DFT results

HSE06 run on TiNb2Ge6 (space group C222, #21), (001) facet, film 6.8 angstroms in thickness finished: computed energy gap = 0.00 eV
LDA run on Li2SrO2 (space group P-3m1, #164) finished: volume = 11.5 Å³/atom